Relaxed structures from a DFT study of these cases:
- an O vacancy with added N near the interface of SiO2 on Si(001) (model 3)
- an O vacancy near the interface of SiO2 on Si(001) (model 3)

They can include metastable forms and reference structures, such as a clean host or a free molecule. Learned potentials proposed many of the starting structures, and made any amorphous part.

A periodic cell (H6NO68Si133, charge -1), relaxed in r2SCAN:
208
Lattice="10.8886 0 0 0 10.8886 0 0.5359 0.1607 30.0152" pbc="T T T"
O 8.337 2.695 0.24
O 2.847 8.181 0.167
Si 4.394 4.05 0.607
Si 1.706 7.082 0.629
Si 3.974 9.297 0.635
Si 1.302 1.241 0.687
Si 9.172 9.056 0.733
Si 7.274 1.538 0.754
Si 7.459 7.361 0.767
Si 9.448 3.748 0.865
Si 2.836 5.374 1.848
Si 2.85 0.022 1.961
Si 5.673 2.73 2.033
Si 8.318 5.5 1.967
Si 0.108 8.177 1.973
Si 5.592 8.187 1.958
Si 8.316 10.817 2.073
Si 0.051 2.563 2.174
Si 4.222 1.377 3.33
Si 1.476 4.066 3.309
Si 4.215 6.745 3.263
Si 1.453 9.565 3.337
Si 6.957 4.15 3.381
Si 9.704 6.78 3.374
Si 6.844 9.565 3.402
Si 9.616 1.244 3.519
Si 2.836 8.145 4.628
Si 2.842 2.735 4.686
Si 8.269 2.731 4.744
Si 0.145 5.418 4.726
Si 5.541 5.457 4.72
Si 8.27 8.167 4.684
Si 5.522 0.034 4.761
Si 0.131 10.836 4.814
Si 1.473 1.385 6.08
Si 6.884 1.402 6.106
Si 4.176 4.101 6.073
Si 9.645 4.08 6.087
Si 1.486 6.818 6.056
Si 6.903 6.832 6.064
Si 4.149 9.52 6.054
Si 9.604 9.501 6.109
Si 2.823 5.468 7.442
Si 8.257 5.457 7.411
Si 10.981 8.149 7.432
Si 5.531 8.191 7.426
Si 2.802 10.894 7.424
Si 8.251 10.909 7.446
Si 10.99 2.727 7.453
Si 5.521 2.757 7.45
Si 4.141 1.392 8.775
Si 9.603 1.386 8.818
Si 1.448 4.105 8.8
Si 6.888 4.128 8.794
Si 4.178 6.839 8.809
Si 9.603 6.81 8.784
Si 1.424 9.546 8.784
Si 6.861 9.571 8.802
Si 5.481 0.063 10.142
Si 10.955 5.456 10.139
Si 2.802 8.218 10.148
Si 8.225 8.18 10.124
Si 2.806 2.747 10.162
Si 8.227 2.77 10.164
Si 5.533 5.475 10.174
Si 10.961 10.9 10.162
Si 1.442 1.381 11.514
Si 6.797 1.45 11.505
Si 4.167 4.11 11.536
Si 9.59 4.134 11.528
Si 1.442 6.819 11.464
Si 6.87 6.86 11.535
Si 9.56 9.54 11.487
Si 4.121 9.624 11.527
Si 10.961 2.744 12.831
Si 10.944 8.15 12.795
Si 5.479 8.258 12.844
Si 8.117 10.905 12.766
Si 2.805 5.494 12.851
Si 8.231 5.502 12.908
Si 2.779 0.078 12.959
Si 5.48 2.785 12.984
Si 9.475 1.382 14.04
Si 1.459 4.096 14.181
Si 4.121 6.926 14.204
Si 9.624 6.868 14.243
Si 1.364 9.498 14.167
Si 6.803 9.614 14.234
Si 6.84 4.217 14.321
Si 4.117 1.434 14.424
Si 10.787 10.857 15.357
Si 8.248 2.746 15.511
Si 10.984 5.424 15.527
Si 8.273 8.316 15.504
Si 5.629 5.822 15.612
Si 2.703 8.214 15.604
Si 2.938 3.059 15.732
Si 5.467 10.896 15.754
O 0.937 1.044 16.036
Si 9.943 3.757 16.785
Si 7.138 1.246 16.938
Si 4.068 4.722 16.883
Si 1.581 6.592 16.913
Si 9.324 9.883 16.879
Si 7.041 7.087 16.977
Si 4.026 9.48 17.064
Si 0.69 2.128 17.221
O 2.204 2.728 17.221
O 8.263 0.14 17.41
O 2.845 5.685 17.45
H 3.13 10.405 17.826
H 9.478 4.241 18.104
O 6.654 2.14 18.222
O 4.756 3.997 18.162
O 0.694 7.094 18.187
O 9.959 9.188 18.213
Si 5.732 8.449 18.351
O 11.122 1.281 18.523
Si 6.115 3.523 18.899
O 7.218 4.688 18.901
Si 10.353 7.801 18.979
O 9.059 6.868 19.125
O 6.088 9.916 19.104
Si 7.485 6.273 19.366
N 5.924 7.252 19.636
Si 10.878 1.334 20.115
O 5.688 3.185 20.415
O 10.996 8.248 20.414
O 9.295 1.308 20.5
O 0.653 2.708 20.612
Si 5.696 10.419 20.598
O 4.636 0.753 20.688
O 0.646 10.884 20.766
O 7.808 5.957 20.986
O 3.507 7.044 21.145
Si 5.074 7.532 21.115
O 7.007 0.135 21.31
Si 4.691 2.265 21.28
O 3.189 2.816 21.256
O 1.742 5.023 21.284
O 5.067 9.145 21.384
Si 10.862 9.534 21.375
Si 8.553 0.368 21.599
Si 1.727 3.413 21.579
O 9.28 9.812 21.605
Si 2.613 6.107 22.111
Si 7.186 5.984 22.442
O 5.77 6.773 22.366
O 5.309 2.346 22.784
O 0.646 9.271 22.813
O 7.002 4.47 23.007
O 8.703 1.059 23.05
O 1.227 3.067 23.077
O 3.589 5.211 23.057
O 1.698 6.938 23.152
O 8.075 6.859 23.48
Si 6.157 3.322 23.76
H 1.66 3.481 23.831
Si 0.881 8.107 23.896
Si 8.132 1.139 24.548
O 10.395 7.516 24.487
Si 3.89 5.058 24.622
O 7.12 2.392 24.671
O 5.14 4.066 24.779
Si 8.883 7.109 24.836
O 7.369 10.637 24.923
O 1.687 8.73 25.141
O 2.577 4.337 25.27
O 4.158 6.485 25.319
O 9.392 1.395 25.532
O 8.863 5.687 25.627
O 5.66 8.66 25.701
O 8.232 8.285 25.771
Si 7.08 9.419 25.95
H 3.039 10.654 26.056
O 0.817 2.633 26.191
Si 4.689 7.559 26.401
Si 2.337 9.426 26.442
Si 2.079 3.553 26.593
Si 10.229 2.15 26.676
O 3.421 8.349 27.038
O 9.44 3.503 27.117
Si 9.081 5.087 27.101
O 3.268 2.627 27.165
O 5.504 4.051 27.442
O 7.017 10.095 27.436
O 5.515 6.732 27.534
O 1.192 9.825 27.534
O 5.417 1.353 27.724
O 1.73 4.668 27.702
O 10.296 5.956 27.755
O 10.446 1.065 27.865
Si 4.665 2.764 27.959
O 7.737 5.31 27.962
Si 6.141 5.369 28.144
Si 6.218 0.156 28.477
Si 0.679 5.465 28.624
Si 11.12 10.643 28.552
O 9.992 9.643 29.163
O 1.465 6.699 29.3
H 7.682 7.316 29.35
O 5.165 10.132 29.306
O 7.268 0.891 29.458
O 4.407 3.078 29.537
H 2.324 2.349 29.691
O 10.988 4.43 29.708
O 5.795 5.304 29.733
O 1.044 0.23 29.866

A periodic cell (H6NO68Si133, charge +1), relaxed in r2SCAN:
208
Lattice="10.8886 0 0 0 10.8886 0 0.5359 0.1607 30.0152" pbc="T T T"
O 8.339 2.699 0.245
O 2.853 8.183 0.176
Si 4.39 4.045 0.609
Si 1.713 7.086 0.637
Si 3.978 9.298 0.639
Si 1.311 1.227 0.678
Si 9.178 9.051 0.728
Si 7.277 1.542 0.758
Si 7.461 7.36 0.763
Si 9.454 3.746 0.871
Si 2.837 5.371 1.85
Si 2.856 0.022 1.964
Si 5.671 2.727 2.035
Si 8.318 5.499 1.964
Si 0.109 8.178 1.976
Si 5.596 8.184 1.957
Si 8.32 10.814 2.067
Si 0.056 2.55 2.167
Si 4.224 1.375 3.33
Si 1.474 4.06 3.302
Si 4.216 6.744 3.259
Si 1.454 9.567 3.334
Si 6.955 4.152 3.374
Si 9.704 6.778 3.371
Si 6.847 9.563 3.397
Si 9.616 1.24 3.514
Si 2.835 8.143 4.621
Si 2.841 2.733 4.68
Si 8.267 2.729 4.733
Si 0.143 5.413 4.718
Si 5.541 5.457 4.715
Si 8.271 8.164 4.677
Si 5.523 0.03 4.756
Si 0.13 10.834 4.81
Si 1.482 6.814 6.044
Si 4.147 9.517 6.045
Si 1.472 1.384 6.072
Si 6.884 1.401 6.095
Si 4.174 4.101 6.064
Si 9.642 4.078 6.076
Si 6.904 6.83 6.056
Si 9.601 9.499 6.099
Si 10.986 2.725 7.441
Si 5.519 2.755 7.439
Si 2.818 5.466 7.428
Si 8.255 5.451 7.403
Si 10.976 8.145 7.419
Si 5.53 8.188 7.413
Si 2.799 10.891 7.415
Si 8.248 10.908 7.431
Si 4.136 1.393 8.761
Si 9.599 1.383 8.802
Si 1.444 4.104 8.784
Si 6.882 4.123 8.784
Si 4.173 6.838 8.79
Si 9.599 6.809 8.773
Si 1.417 9.544 8.769
Si 6.857 9.573 8.784
Si 5.475 0.06 10.127
Si 2.798 2.745 10.145
Si 10.954 5.455 10.124
Si 2.799 8.217 10.13
Si 8.218 8.182 10.106
Si 10.955 10.9 10.145
Si 8.222 2.759 10.151
Si 5.52 5.472 10.155
Si 1.447 6.82 11.446
Si 1.435 1.379 11.494
Si 6.784 1.44 11.494
Si 4.158 4.108 11.518
Si 9.587 4.128 11.5
Si 6.851 6.867 11.505
Si 9.558 9.536 11.469
Si 4.103 9.633 11.51
Si 10.956 2.742 12.806
Si 2.789 5.477 12.843
Si 10.961 8.161 12.772
Si 5.456 8.254 12.828
Si 8.124 10.904 12.756
Si 8.21 5.504 12.854
Si 2.767 0.085 12.951
Si 5.459 2.774 12.964
Si 9.474 1.392 14.022
Si 1.441 4.085 14.169
Si 9.638 6.834 14.164
Si 4.059 6.962 14.188
Si 1.356 9.512 14.169
Si 6.738 9.646 14.213
Si 6.846 4.203 14.261
Si 4.087 1.451 14.42
Si 8.391 8.4 15.39
Si 10.8 10.899 15.352
Si 8.249 2.762 15.477
Si 10.961 5.414 15.499
Si 5.563 5.749 15.561
Si 2.656 8.221 15.642
Si 2.904 3.066 15.741
Si 5.446 10.937 15.763
O 0.943 1.088 16.032
Si 6.798 7.399 16.584
Si 9.919 3.768 16.782
Si 7.124 1.31 16.913
Si 3.983 4.742 16.922
Si 1.491 6.594 16.921
Si 9.325 9.969 16.878
Si 4.042 9.473 17.061
Si 0.674 2.144 17.241
O 2.185 2.756 17.246
O 8.225 0.182 17.396
O 2.772 5.716 17.481
H 3.215 10.335 17.96
H 9.424 4.273 18.085
O 6.666 2.26 18.17
O 4.703 4.054 18.202
O 0.504 7.039 18.154
O 9.876 9.204 18.204
Si 5.764 8.448 18.405
O 11.084 1.268 18.51
O 7.131 4.864 18.827
Si 6.092 3.602 18.884
Si 10.193 7.794 18.941
O 8.776 6.951 18.952
O 6.129 9.908 19.098
Si 7.458 6.244 19.642
N 6.002 7.255 19.676
Si 10.904 1.271 20.119
O 5.767 3.25 20.415
O 10.774 8.145 20.41
O 9.332 1.295 20.543
O 4.707 0.802 20.626
O 0.756 2.606 20.611
Si 5.726 10.44 20.597
O 0.623 10.754 20.675
O 7.903 5.89 21.145
O 3.545 7 21.14
Si 5.082 7.541 21.149
O 3.276 2.842 21.246
O 7.036 0.124 21.308
Si 4.773 2.297 21.276
O 1.77 4.981 21.302
O 5.051 9.158 21.336
Si 10.811 9.459 21.37
Si 1.789 3.366 21.59
Si 8.57 0.383 21.656
O 9.267 9.815 21.691
Si 2.65 6.061 22.131
O 5.822 6.804 22.374
Si 7.206 5.994 22.603
O 5.41 2.329 22.763
O 0.676 9.178 22.751
O 8.682 1.106 23.082
O 1.299 2.988 23.076
O 6.983 4.498 23.15
O 3.652 5.187 23.061
O 1.747 6.897 23.168
O 8.082 6.917 23.573
Si 6.156 3.286 23.841
H 1.657 3.445 23.846
Si 0.924 8.076 23.902
O 10.442 7.494 24.51
Si 8.145 1.127 24.602
Si 3.885 5.03 24.647
O 7.117 2.367 24.75
O 5.069 3.96 24.819
Si 8.936 7.122 24.923
O 7.405 10.607 24.932
O 1.735 8.757 25.105
O 2.531 4.371 25.265
O 4.224 6.452 25.316
O 9.416 1.381 25.559
O 8.883 5.678 25.658
O 5.719 8.622 25.702
O 8.306 8.301 25.853
Si 7.116 9.408 25.988
H 3.076 10.657 26.074
O 0.825 2.637 26.2
Si 4.728 7.54 26.407
Si 2.37 9.425 26.437
Si 2.08 3.564 26.601
Si 10.248 2.143 26.706
O 3.447 8.331 27.012
O 3.292 2.65 27.134
O 9.449 3.489 27.145
Si 9.1 5.074 27.137
O 5.536 4.051 27.452
O 1.208 9.804 27.518
O 7.021 10.102 27.455
O 5.539 6.727 27.555
O 5.416 1.355 27.725
O 1.75 4.667 27.724
O 10.316 5.952 27.768
O 10.479 1.055 27.887
Si 4.676 2.772 27.954
O 7.76 5.308 27.997
Si 6.163 5.365 28.169
Si 6.214 0.165 28.487
Si 0.696 5.466 28.642
Si 11.147 10.619 28.552
O 10.011 9.626 29.16
O 1.475 6.706 29.309
H 7.677 7.32 29.348
O 5.162 10.138 29.311
O 7.264 0.9 29.465
O 4.399 3.086 29.53
H 2.321 2.337 29.677
O 11.001 4.433 29.724
O 5.804 5.3 29.755
O 1.08 0.191 29.867

A periodic cell (H6NO68Si133, net moment 1 μB), relaxed in r2SCAN:
208
Lattice="10.8886 0 0 0 10.8886 0 0.5359 0.1607 30.0152" pbc="T T T"
O 8.321 2.701 0.244
O 2.812 8.189 0.153
Si 4.399 4.105 0.628
Si 1.656 7.096 0.599
Si 3.932 9.312 0.621
Si 1.282 1.282 0.709
Si 9.139 9.096 0.738
Si 7.248 1.559 0.766
Si 9.435 3.771 0.828
Si 7.45 7.374 0.761
Si 2.819 5.407 1.846
Si 5.577 8.206 1.939
Si 2.829 0.033 1.964
Si 8.322 5.516 1.964
Si 0.09 8.205 1.964
Si 5.676 2.769 2.053
Si 8.3 10.841 2.092
Si 0.045 2.615 2.174
Si 4.227 1.384 3.323
Si 1.489 4.085 3.318
Si 4.22 6.76 3.258
Si 1.456 9.566 3.341
Si 6.983 4.162 3.395
Si 9.714 6.788 3.372
Si 6.841 9.563 3.405
Si 9.629 1.264 3.514
Si 2.853 8.152 4.634
Si 2.857 2.737 4.69
Si 0.163 5.432 4.734
Si 5.558 5.468 4.721
Si 8.28 8.166 4.689
Si 5.532 0.04 4.761
Si 8.292 2.736 4.758
Si 0.145 10.844 4.814
Si 1.504 1.374 6.087
Si 6.915 1.391 6.108
Si 4.21 4.093 6.073
Si 9.681 4.075 6.095
Si 1.52 6.814 6.063
Si 6.93 6.823 6.079
Si 4.176 9.517 6.059
Si 9.631 9.493 6.108
Si 8.299 5.441 7.427
Si 2.862 5.457 7.447
Si 11.02 8.143 7.438
Si 5.56 8.185 7.436
Si 2.84 10.884 7.439
Si 0.14 2.716 7.464
Si 5.562 2.747 7.456
Si 8.285 10.897 7.451
Si 4.199 1.371 8.783
Si 9.652 1.36 8.825
Si 1.506 4.08 8.806
Si 6.943 4.096 8.809
Si 4.22 6.819 8.819
Si 9.666 6.783 8.794
Si 1.474 9.524 8.797
Si 6.911 9.549 8.808
Si 8.287 8.151 10.122
Si 2.87 2.725 10.172
Si 8.289 2.733 10.19
Si 11.024 5.422 10.161
Si 5.594 5.455 10.175
Si 2.841 8.184 10.174
Si 5.545 10.93 10.158
Si 11.017 10.877 10.176
Si 1.513 1.354 11.518
Si 6.877 1.401 11.542
Si 4.243 4.088 11.536
Si 9.673 4.085 11.548
Si 1.502 6.77 11.515
Si 6.958 6.815 11.535
Si 9.626 9.496 11.49
Si 4.189 9.584 11.524
Si 10.961 8.086 12.832
Si 5.578 8.221 12.826
Si 8.219 10.848 12.802
Si 11.057 2.708 12.872
Si 2.906 5.449 12.894
Si 8.313 5.451 12.926
Si 5.564 2.775 12.989
Si 2.847 10.921 12.951
Si 9.594 1.313 14.075
Si 1.429 9.434 14.134
Si 1.561 4.058 14.233
Si 4.278 6.883 14.211
Si 6.895 9.536 14.248
Si 9.661 6.788 14.325
Si 4.194 1.414 14.376
Si 6.963 4.158 14.357
Si 10.882 10.749 15.396
Si 8.38 2.678 15.545
Si 2.815 8.164 15.533
Si 11.096 5.396 15.598
Si 8.267 8.202 15.639
Si 5.761 5.764 15.676
Si 5.596 10.919 15.669
Si 3.052 2.978 15.763
O 1.063 0.892 16.09
Si 10.111 3.651 16.796
Si 4.035 9.629 16.849
Si 7.267 1.16 16.946
Si 4.21 4.63 16.895
Si 1.778 6.562 16.912
Si 9.402 9.76 16.92
Si 0.826 2.005 17.247
O 2.342 2.599 17.248
Si 6.923 7.138 17.245
O 2.972 5.572 17.424
O 8.346 10.911 17.44
H 3.141 10.526 17.638
O 6.761 2.005 18.242
O 4.989 3.969 18.154
H 9.7 4.033 18.16
O 1.05 7.207 18.211
O 9.983 9 18.248
Si 5.37 8.528 18.437
O 11.199 1.2 18.55
Si 6.297 3.408 18.908
O 7.528 4.473 18.903
O 9.533 6.446 18.957
Si 10.599 7.676 18.972
Si 7.951 6.038 19.147
O 5.922 9.91 19.185
N 4.784 7.379 19.454
Si 10.922 1.23 20.144
O 5.846 3.118 20.413
O 9.332 1.175 20.499
O 11.027 8.119 20.465
O 0.676 2.602 20.668
O 7.699 6.324 20.735
Si 5.628 10.399 20.714
O 4.644 0.792 20.802
O 0.699 10.766 20.755
O 3.257 2.974 21.034
Si 4.579 7.626 21.095
Si 4.713 2.342 21.262
O 7.034 10.889 21.331
O 1.584 4.975 21.404
Si 10.929 9.432 21.408
O 3.041 7.286 21.537
O 4.941 9.179 21.523
Si 8.582 0.25 21.616
Si 1.778 3.358 21.572
O 9.35 9.713 21.656
O 5.508 6.684 22.053
Si 7 6.114 22.192
Si 2.333 6.08 22.327
O 7 4.55 22.655
O 5.211 2.525 22.795
O 0.78 9.16 22.807
O 8.72 0.972 23.049
O 1.499 2.834 23.073
O 3.458 5.223 23.123
O 1.334 6.677 23.45
O 7.753 6.957 23.359
Si 6.211 3.504 23.617
H 1.96 3.242 23.814
Si 0.678 8.052 23.975
O 10.039 7.746 24.32
Si 8.082 1.203 24.505
O 7.206 2.563 24.478
O 5.347 4.374 24.68
Si 3.918 5.114 24.653
Si 8.592 7.207 24.713
O 7.183 10.792 24.924
O 2.756 4.189 25.323
O 4.024 6.566 25.344
O 1.393 8.613 25.296
O 9.319 1.417 25.529
O 8.716 5.798 25.525
O 7.945 8.346 25.68
O 5.43 8.821 25.726
Si 6.879 9.542 25.918
H 2.848 10.601 25.887
O 0.757 2.675 26.162
Si 4.539 7.651 26.428
Si 2.162 9.434 26.45
Si 10.155 2.221 26.643
Si 2.035 3.551 26.615
O 9.358 3.595 26.995
Si 8.967 5.173 26.995
O 3.259 8.397 27.087
O 3.113 2.597 27.35
O 5.286 4.139 27.427
O 6.93 10.166 27.424
O 5.406 6.822 27.533
O 1.631 4.768 27.593
O 1.103 9.953 27.567
O 5.377 1.434 27.738
O 10.179 6.017 27.699
O 7.604 5.341 27.844
O 10.352 1.182 27.883
Si 4.567 2.803 28.015
Si 6.02 5.433 28.099
Si 6.154 0.216 28.485
Si 0.578 5.518 28.554
Si 11.023 10.76 28.575
O 9.912 9.733 29.179
O 1.374 6.72 29.288
H 7.697 7.296 29.344
O 5.096 10.182 29.3
O 7.212 0.913 29.485
O 4.418 3.092 29.607
O 10.916 4.441 29.62
H 2.338 2.381 29.728
O 5.757 5.35 29.707
O 0.944 0.329 29.898

A periodic cell (H6NO68Si133, net moment 1 μB), relaxed in r2SCAN:
208
Lattice="10.8886 0 0 0 10.8886 0 0.5359 0.1607 30.0152" pbc="T T T"
O 8.348 2.701 0.233
O 2.864 8.18 0.173
Si 4.396 4.017 0.616
Si 1.732 7.078 0.639
Si 3.994 9.288 0.64
Si 1.314 1.211 0.67
Si 7.291 1.538 0.747
Si 7.461 7.35 0.747
Si 9.186 9.032 0.708
Si 9.465 3.735 0.882
Si 2.842 5.356 1.841
Si 2.865 0.018 1.953
Si 5.679 2.708 2.033
Si 8.317 5.493 1.952
Si 0.112 8.166 1.964
Si 5.601 8.171 1.952
Si 8.327 10.801 2.044
Si 0.057 2.526 2.167
Si 4.211 6.735 3.247
Si 4.22 1.372 3.324
Si 1.468 4.054 3.288
Si 1.448 9.566 3.317
Si 6.95 4.151 3.362
Si 9.694 6.778 3.359
Si 6.845 9.566 3.376
Si 9.606 1.226 3.505
Si 2.823 8.138 4.598
Si 5.518 0.026 4.737
Si 2.831 2.733 4.667
Si 8.257 2.725 4.714
Si 0.132 5.41 4.698
Si 5.529 5.453 4.701
Si 8.258 8.169 4.66
Si 0.12 10.826 4.798
Si 1.464 6.818 6.023
Si 6.876 6.844 6.033
Si 4.131 9.518 6.014
Si 1.452 1.388 6.052
Si 6.867 1.406 6.076
Si 4.155 4.105 6.05
Si 9.624 4.081 6.052
Si 9.582 9.501 6.087
Si 10.963 2.731 7.418
Si 5.5 2.759 7.416
Si 2.794 5.473 7.41
Si 8.23 5.464 7.36
Si 10.955 8.147 7.398
Si 5.496 8.197 7.395
Si 2.782 10.89 7.376
Si 8.225 10.915 7.414
Si 4.111 1.389 8.723
Si 6.856 4.153 8.742
Si 9.563 6.812 8.738
Si 1.396 9.556 8.733
Si 9.568 1.4 8.781
Si 1.412 4.115 8.761
Si 4.128 6.858 8.776
Si 6.822 9.584 8.761
Si 5.439 0.072 10.103
Si 2.771 2.742 10.097
Si 8.19 2.802 10.11
Si 5.494 5.498 10.116
Si 10.902 5.46 10.094
Si 2.736 8.226 10.12
Si 8.184 8.188 10.067
Si 10.939 10.913 10.104
Si 6.747 1.5 11.433
Si 4.119 4.124 11.445
Si 1.344 6.836 11.434
Si 9.531 9.553 11.405
Si 1.401 1.402 11.462
Si 9.548 4.146 11.496
Si 6.82 6.885 11.482
Si 4.061 9.638 11.478
Si 8.122 0.082 12.629
Si 2.721 5.466 12.746
Si 10.929 2.76 12.797
Si 10.833 8.162 12.785
Si 5.422 8.278 12.79
Si 2.718 0.095 12.907
Si 5.422 2.835 12.914
Si 8.173 5.525 12.854
Si 9.452 1.386 13.99
Si 4.02 6.882 14.07
Si 1.284 9.52 14.109
Si 6.782 9.735 14.054
Si 1.399 4.128 14.16
Si 4.034 1.513 14.33
Si 6.807 4.236 14.267
Si 9.481 6.889 14.259
Si 10.698 10.829 15.345
Si 8.238 2.773 15.441
Si 10.919 5.467 15.503
Si 5.482 5.776 15.529
Si 2.635 8.187 15.467
Si 8.059 8.39 15.454
Si 5.489 0.16 15.559
Si 2.87 3.072 15.72
O 0.848 0.977 16.082
Si 4.378 9.263 16.563
Si 9.916 3.761 16.744
Si 6.192 7.699 16.651
Si 7.12 1.317 16.876
Si 3.991 4.721 16.891
Si 1.533 6.621 16.887
Si 9.185 9.864 16.856
Si 0.632 2.106 17.223
O 2.151 2.692 17.202
O 8.18 0.169 17.416
O 2.779 5.7 17.441
H 3.886 9.568 17.929
O 6.628 2.238 18.141
H 9.403 4.223 18.055
O 4.737 4.104 18.205
O 0.646 7.102 18.181
O 9.84 9.118 18.162
O 11.07 1.317 18.559
Si 6.648 8.491 18.808
Si 6.073 3.552 18.918
O 7.179 4.755 19.003
Si 10.288 7.777 18.959
O 9.014 6.742 19.095
O 5.803 9.819 19.305
Si 7.712 6.057 19.83
N 6.448 7.251 20.009
Si 10.921 1.373 20.161
O 5.669 3.095 20.406
O 10.845 8.249 20.411
O 9.355 1.423 20.605
O 0.786 2.718 20.611
Si 5.675 10.394 20.823
O 0.634 10.868 20.761
O 4.578 0.678 20.973
O 7.042 0.245 21.226
O 1.91 5.076 21.245
O 3.827 6.991 21.206
O 8.153 5.599 21.311
Si 4.734 2.243 21.413
Si 5.383 7.479 21.362
Si 10.81 9.544 21.387
O 3.25 2.822 21.455
Si 1.787 3.479 21.619
Si 8.56 0.47 21.65
O 5.349 9.074 21.719
O 9.252 9.896 21.66
Si 2.794 6.122 22.117
O 6.012 6.587 22.553
Si 7.438 5.839 22.74
O 5.476 2.368 22.846
O 0.605 9.233 22.804
O 8.626 1.148 23.107
O 1.147 3.247 23.081
O 3.675 5.184 23.104
O 1.874 7.025 23.089
O 7.222 4.387 23.396
O 8.32 6.878 23.592
H 1.573 3.623 23.86
Si 1.022 8.132 23.901
Si 6.226 3.249 23.972
Si 8.159 1.081 24.645
O 10.629 7.472 24.632
Si 3.918 5.032 24.679
O 7.069 2.247 24.914
O 5.122 3.993 24.877
O 7.5 10.516 24.936
Si 9.104 7.097 24.978
O 1.878 8.85 25.056
O 2.565 4.361 25.29
O 4.216 6.46 25.349
O 9.456 1.357 25.564
O 9.003 5.643 25.687
O 5.813 8.553 25.721
O 8.414 8.254 25.901
Si 7.204 9.343 26.012
O 0.853 2.617 26.199
H 3.15 10.717 26.156
Si 4.769 7.527 26.43
Si 2.446 9.464 26.443
Si 2.105 3.542 26.611
Si 10.282 2.118 26.715
O 3.517 8.368 27.025
O 3.314 2.624 27.14
O 9.486 3.456 27.181
Si 9.141 5.041 27.172
O 5.569 4.007 27.474
O 1.242 9.787 27.499
O 7.069 10.074 27.461
O 5.545 6.688 27.582
O 5.424 1.314 27.723
O 1.763 4.637 27.737
O 10.329 5.93 27.835
O 10.515 1.03 27.891
Si 4.694 2.734 27.966
O 7.778 5.283 27.986
Si 6.184 5.328 28.184
Si 11.178 10.587 28.546
Si 6.245 11.026 28.483
Si 0.73 5.443 28.672
O 10.036 9.593 29.137
O 1.516 6.694 29.301
H 7.668 7.315 29.332
O 5.199 10.107 29.31
O 7.287 0.9 29.445
O 4.405 3.054 29.537
H 2.301 2.319 29.656
O 11.054 4.413 29.765
O 5.831 5.262 29.767
O 1.105 11.042 29.865
